Simulation summary

compound	space group	functional	bulk modulus B [GPa]
MgPdO$_{3}$	R$\bar{3}$, #148	r²SCAN+rVV10	176